{"formula": "LiCaSb", "sg": "Pnma", "case": "(210) surface, outermost layer Sb, subsurface Ca, from the bulk band edges", "xc": "HSE06", "electron affinity [eV]": 2.9}
{"formula": "rhombohedral double perovskite La2NiMnO6", "case": "(10-14) surface, outermost layer 2 O, subsurface La2NiMnO2, from the bulk band edges", "xc": "HSE06", "electron affinity [eV]": 3.9}
{"formula": "MgNiO2", "sg": "I41/amd", "case": "(101) surface, outermost layer MgO, subsurface NiO, from the bulk band edges", "xc": "HSE06", "electron affinity [eV]": 0.6}
{"formula": "Ca2ZrS4", "sg": "Pbam", "case": "(010) surface, ending in S over Ca, from the bulk band edges", "xc": "r2SCAN", "electron affinity [eV]": 3.5}
{"formula": "Ba3BiRuIrO9", "sg": "Cc", "case": "(110) surface, outermost layer BaBi1.5 (out of Ba2Bi2), subsurface O, 2 O and 2 O, from the bulk band edges", "xc": "r2SCAN", "electron affinity [eV]": 2.4}
{"formula": "scheelite-type BaWO4", "sg": "I41/a", "case": "(101) surface, outermost layer Ba, subsurface O, from the bulk band edges", "xc": "HSE06", "electron affinity [eV]": 0.3}
{"formula": "InGeTe3", "sg": "R-3", "case": "(0001) surface, ending in 3 Te over Ge, from the bulk band edges", "xc": "HSE06", "electron affinity [eV]": 4.5}
{"formula": "CuTiF6", "sg": "P-1", "case": "(010) surface, outermost layer F, subsurface 2 F, from the bulk band edges", "xc": "r2SCAN", "electron affinity [eV]": 7.0}
{"formula": "ferroelectric SrBi2Nb2O9", "case": "(110) surface, outermost layer O, subsurface Bi, O and NbO, from the bulk band edges", "xc": "r2SCAN", "electron affinity [eV]": 4.0}
{"formula": "SrNi2Fe(PO4)3", "sg": "Imma", "case": "(110) surface, outermost layer half a plane of Fe, subsurface O, from the bulk band edges", "xc": "HSE06", "electron affinity [eV]": 4.1}
{"formula": "SrTa4O11", "sg": "P6322", "case": "(11-20) surface, outermost layer 2 O, subsurface half a plane of O, 2 Ta, TaO2 and 2 O, from the bulk band edges", "xc": "r2SCAN", "electron affinity [eV]": 4.0}
{"formula": "Y2Ag3BiS6", "sg": "C2/m", "case": "(100) surface, outermost layer YAgS2, subsurface YAgS2, from the bulk band edges", "xc": "r2SCAN", "electron affinity [eV]": 3.3}
{"formula": "Nd3Si2S8Br", "sg": "C2/c", "case": "(001) surface, outermost layer Si, subsurface S, from the bulk band edges", "xc": "r2SCAN", "remark": "4f levels left out", "electron affinity [eV]": 3.3}
{"formula": "half-Heusler ScNiSb", "case": "(111) surface, outermost layer Sc, subsurface Ni, from the bulk band edges", "xc": "HSE06", "electron affinity [eV]": 3.1}
{"formula": "MgVN2", "sg": "P2/c", "case": "(10-1) surface, outermost layer MgVN2, subsurface MgVN2, from the bulk band edges", "xc": "r2SCAN", "electron affinity [eV]": 3.2}
{"formula": "Pr6N3S4Br", "sg": "Pnma", "case": "(101) surface, outermost layer S (out of PrNS), subsurface Pr, Pr, S, N, Pr2NS2, S, Pr, PrN (out of PrNS) and Pr, from the bulk band edges", "xc": "HSE06", "remark": "4f levels left out", "electron affinity [eV]": 3.3}
{"formula": "geikielite (MgTiO3)", "sg": "R-3", "case": "(01-12) surface, ending in O over O and MgTi, from the bulk band edges", "xc": "r2SCAN", "electron affinity [eV]": 2.8}
{"formula": "CsLuCdTe3", "sg": "Cmcm", "case": "(011) surface, outermost layer Cd, subsurface Te, from the bulk band edges", "xc": "HSE06", "electron affinity [eV]": 2.7}
{"formula": "Mg2ZnN2", "sg": "I4/mmm", "case": "(211) surface, outermost layer Mg, subsurface N, from the bulk band edges", "xc": "HSE06", "electron affinity [eV]": 3.2}
{"formula": "Y2FeCrO6", "sg": "P21/c", "case": "(010) surface, outermost layer 2 O, subsurface Y, from the bulk band edges", "xc": "HSE06", "electron affinity [eV]": 3.3}
{"formula": "AgPtTeO6", "sg": "C2/c", "case": "(110) surface, outermost layer PtO (out of PtTeO2), subsurface half a plane of O, half a plane of O, TeO (out of PtTeO2) and O, from the bulk band edges", "xc": "r2SCAN", "electron affinity [eV]": 6.2}
{"formula": "KPr(SO4)2", "sg": "P-1", "case": "(001) surface, ending in O over SO and O, from the bulk band edges", "xc": "r2SCAN", "remark": "4f levels left out", "electron affinity [eV]": 2.3}
{"formula": "La3BeAlS7", "sg": "P63", "case": "(10-10) surface, outermost layer half a plane of Al, subsurface S, from the bulk band edges", "xc": "HSE06", "electron affinity [eV]": 2.7}
{"formula": "GaGeO3", "sg": "P-31m", "case": "(10-11) surface, outermost layer O, subsurface Ga, from the bulk band edges", "xc": "HSE06", "electron affinity [eV]": 3.4}
{"formula": "FeC6H2O4N2·2H2O", "sg": "P-1", "case": "(110) surface, outermost layer O, subsurface 2 H, from the bulk band edges", "xc": "HSE06", "electron affinity [eV]": 4.6}
{"formula": "Mn2CrSbO6", "sg": "P21/c", "case": "(001) surface, ending in half a plane of Mn2O2 over 2 O, from the bulk band edges", "xc": "r²SCAN+U", "electron affinity [eV]": 3.0}
{"formula": "Ba3(BO3)2", "sg": "R-3c", "case": "(0001) surface, outermost layer BO3, subsurface 3 Ba, from the bulk band edges", "xc": "HSE06", "electron affinity [eV]": -0.9}
{"formula": "Ba2BiAlS5", "sg": "Cmc21", "case": "(010) surface, ending in S over Bi, from the bulk band edges", "xc": "r²SCAN+rVV10", "electron affinity [eV]": 3.2}
{"formula": "Be2SnGeP4", "sg": "I-4", "case": "(101) surface, outermost layer P, subsurface Be, from the bulk band edges", "xc": "HSE06", "electron affinity [eV]": 3.9}
{"formula": "RbGd2CuSe4", "sg": "Cmcm", "case": "(011) surface, ending in Cu over Se and Se, from the bulk band edges", "xc": "HSE06", "electron affinity [eV]": 3.8}
{"formula": "CsNbB2O6", "sg": "Pmn21", "case": "(110) surface, outermost layer half a plane of O, subsurface B, half a plane of O and O, from the bulk band edges", "xc": "r2SCAN", "electron affinity [eV]": 2.2}
{"formula": "Ba3Y2WO9", "sg": "P-3m1", "case": "(10-11) surface, outermost layer BaO, subsurface Y, from the bulk band edges", "xc": "r2SCAN", "electron affinity [eV]": 2.1}